Computed values

Calculations on Zr2N2Te (space group P63/mmc) with PBEsol (remark: without LO-TO splitting) yield a top zone-centre optical mode of 573 cm^-1.